Calculated properties

Task: estimate the r2SCAN+rVV10 result for Rb2Yb2SbP (P4mm).
Answer: zz component of the Sb electric-field-gradient tensor in its principal axis system 7.81 ×10²¹ V/m², Sb quadrupolar asymmetry parameter η$_Q$ 0.00, Sb quadrupolar coupling constant C$_Q$ (absolute value) 103 MHz, highest-frequency Sb NQR line 30.8 MHz, zz component of the P electric-field-gradient tensor in its principal axis system 1.58 ×10²¹ V/m² and P quadrupolar asymmetry parameter η$_Q$ 0.00

Q: What does r2SCAN give for Mg$_2$TiRh$_4$In (P4/mmm)?
A: The zz component of the Ti electric-field-gradient tensor in its principal axis system is -0.04 ×10²¹ V/m², the Ti quadrupolar asymmetry parameter η$_Q$ is 0.00, the Ti quadrupolar coupling constant C$_Q$ (absolute value) is 0.265 MHz, the highest-frequency Ti NQR line is 0.057 MHz, the zz component of the Rh electric-field-gradient tensor in its principal axis system is -3.25 ×10²¹ V/m² and the Rh quadrupolar asymmetry parameter η$_Q$ is 0.69.

Q: What does r2SCAN+rVV10 give for C$_9$H$_{18}$N$_2$O$_3$S (P$\bar{1}$)?
A: The zz component of the S electric-field-gradient tensor in its principal axis system is -0.81 ×10²¹ V/m², the S quadrupolar asymmetry parameter η$_Q$ is 0.70, the S quadrupolar coupling constant C$_Q$ (absolute value) is 1.35 MHz and the highest-frequency S NQR line is 0.730 MHz.

Q: What does r2SCAN+rVV10 give for Tl₂Cu₂USe₄ (C2/m, #12)?
A: The zz component of the Tl electric-field-gradient tensor in its principal axis system is -2.57 ×10²¹ V/m², the Tl quadrupolar asymmetry parameter η$_Q$ is 0.06, the zz component of the Cu electric-field-gradient tensor in its principal axis system is 1.16 ×10²¹ V/m², the Cu quadrupolar asymmetry parameter η$_Q$ is 0.72, the Cu quadrupolar coupling constant C$_Q$ (absolute value) is 6.17 MHz and the highest-frequency Cu NQR line is 3.34 MHz.

Q: What does r2SCAN give for strontium metatantalate (SrTa$_2$O$_6$) (P4/mmm)?
A: The zz component of the Sr electric-field-gradient tensor in its principal axis system is -0.23 ×10²¹ V/m², the Sr quadrupolar asymmetry parameter η$_Q$ is 0.00, the Sr quadrupolar coupling constant C$_Q$ (absolute value) is 1.66 MHz, the highest-frequency Sr NQR line is 0.277 MHz, the zz component of the Ta electric-field-gradient tensor in its principal axis system is -1.36 ×10²¹ V/m² and the Ta quadrupolar asymmetry parameter η$_Q$ is 0.00.

Q: What does r2SCAN+U give for Rb$_5$LiNiSi$_2$O$_8$ (C2/c)?
A: The zz component of the Li electric-field-gradient tensor in its principal axis system is 0.147 ×10²¹ V/m², the Li quadrupolar asymmetry parameter η$_Q$ is 0.26, the Li quadrupolar coupling constant C$_Q$ (absolute value) is 0.142 MHz, the highest-frequency Li NQR line is 0.072 MHz, the zz component of the Ni electric-field-gradient tensor in its principal axis system is -23.8 ×10²¹ V/m² and the Ni quadrupolar asymmetry parameter η$_Q$ is 0.05.

Task: estimate the r2SCAN result for Ba2CuIn3 (Cm).
Answer: zz component of the Cu electric-field-gradient tensor in its principal axis system 2.19 ×10²¹ V/m², Cu quadrupolar asymmetry parameter η$_Q$ 0.25, Cu quadrupolar coupling constant C$_Q$ (absolute value) 11.7 MHz and highest-frequency Cu NQR line 5.89 MHz

Task: estimate the r2SCAN+U result for Ca$_2$FeO$_4$ (Cmce).
Answer: zz component of the Ca electric-field-gradient tensor in its principal axis system -2.35 ×10²¹ V/m², Ca quadrupolar asymmetry parameter η$_Q$ 0.41, Ca quadrupolar coupling constant C$_Q$ (absolute value) 2.32 MHz, highest-frequency Ca NQR line 0.487 MHz, zz component of the Fe electric-field-gradient tensor in its principal axis system -1.53 ×10²¹ V/m² and Fe quadrupolar asymmetry parameter η$_Q$ 0.43